DFT results

Co1 Cr1 Pt6 [P4mm, No. 99] (biaxial ε_∥ = -2%, (001) plane) was studied in HSEsol, where its density of electronic states g(E) within roughly 0.4 eV on either side of the Fermi level equals 0.617 states/eV per atom and its largest single-site spin moment (m_max) equals 3.494 Bohr magnetons. Within WC, Co3Al2Se6 [R3] (spins up-up-down) is found to have a density of electronic states g(E) within roughly 0.4 eV on either side of the Fermi level of 0.673 states/eV per atom, a degree of spin polarisation around E_F of -14.68 %, a largest single-site spin moment (m_max) of 1.574 Bohr magnetons and a total energy relative to the calculation initialised with parallel magnetic moments of -46.52 meV per Co atom. Al1 Ga1 In5 Sb7 [R3m, No. 160] was studied in PBEsol, where its density of electronic states g(E) within roughly 0.4 eV on either side of the Fermi level equals 0.540 states/eV per atom. Ga4 Hg1 In1 S8 [P-42m, No. 111] was studied in LAK, where its density of electronic states g(E) within roughly 0.4 eV on either side of the Fermi level equals 0.180 states/eV per atom.